Calculated properties

We ran PET-OMat-S (machine-learned potential) on famatinite-type In₀.₇₅Ga₀.₂₅As (uniaxial strain ε = +1.5% along [001]) and found that its volume is 28.2 Å³/atom.

We ran r2SCAN on IrCu4Ag [P3m1] (+1% uniaxial strain along [11-20]) and found that its volume is 13.1 Å³/atom.

We ran MACE-MPA-0 (machine-learned potential) on TiWAs [P6̄2m] and found that its volume is 15.6 Å³/atom.

When MoTiCSi [R3m] (at p = 3 GPa) is calculated with MACE-MPA-0 (machine-learned potential), the volume is 12.8 Å³/atom.

We ran r2SCAN on Mn₁₃Fe₃ [Amm2] (under biaxial strain of +2.4% in the (100) plane) (remark: doubtful: it relaxed to a cell whose proportions differ from the given one's by over 8%) and found that its volume is 14.6 Å³/atom.

When TiCl₂ [Fmm2] (under biaxial strain of -0.5% in the (010) plane) is calculated with LDA, the volume is 17.9 Å³/atom.

When Hg₃Zn₃S₄Se₂ [P3m1] (uniaxial strain ε = +1.5% along [112̄0]) is calculated with HSE06, the volume is 24.1 Å³/atom.

When CBrAs [R3m] (under biaxial strain of -1.5% in the (0001) plane) is calculated with r2SCAN+D3(BJ), the volume is 28.9 Å³/atom.